{"formula": "Rb2TlGaCl6", "sg": "P4/mmm", "xc": "rev-vdW-DF2", "average volume per atom [Å³ per atom]": 31}
{"formula": "Nb2AuCuAg4Te8", "sg": "I-4m2", "xc": "HSE", "calculated min. direct gap [eV]": 1.817}
{"formula": "NiRh2Ru7", "sg": "P3m1", "case": "(0001) in-plane biaxial strain of -3%", "xc": "MACE-MPA-0 (machine-learned potential)", "average volume per atom [Å³ per atom]": 13}
{"formula": "CoCu", "sg": "Pmma", "xc": "EAM (force field)", "incompressibility [GPa]": 144}
{"formula": "Ag5SbO4S", "sg": "P4/nmm", "case": "at the lattice parameters of Ag5SbO4Se", "xc": "TM", "mean density of states in a window of roughly ±0.4 eV centred on E_F [states/eV per atom]": 0.143}
{"formula": "Pb3CdSe4", "sg": "P4/mmm", "case": "+2% biaxial strain in the (100) plane, other dimensions held", "xc": "MACE-MPA-0 (machine-learned potential)", "total energy per atom referenced to zero strain [meV per atom]": 7.171, "mean biaxial stress (tension positive) [GPa]": 1.917}
{"formula": "Co2BaSi", "sg": "P63/mmc", "case": "(0001) in-plane biaxial strain of -2.4%", "xc": "GGA-PBEsol", "average volume per atom [Å³ per atom]": 19}
{"formula": "Sn2Pd3Ag3", "sg": "R3m", "xc": "r²SCAN", "average volume per atom [Å³ per atom]": 17}
{"formula": "BST50", "sg": "P4/mmm", "xc": "r²SCAN", "electron band mass [mₑ]": 0.62}
{"formula": "AgYSSe", "sg": "P21", "xc": "MACE-MPA-0 (machine-learned potential)", "G_VRH [GPa]": 27.07, "Young's modulus E in the Hill approximation [GPa]": 69.78, "Hill-averaged Poisson ratio": 0.289, "aggregate compressional wave velocity V_P [km/s]": 4.090, "polycrystalline shear wave velocity [km/s]": 2.229, "Debye temperature from elastic constants [K]": 258.6}
{"formula": "SrPb4Se4S", "sg": "Immm", "case": "-2% biaxial strain in the (100) plane", "xc": "r²SCAN", "average volume per atom [Å³ per atom]": 29}
{"formula": "Sb2S3", "sg": "P21/m", "xc": "rev-vdW-DF2", "E_f [eV per atom]": -0.3, "lab value": "Sb2S3 (Pnma): formation enthalpy -36 kcal/mol (298 K)"}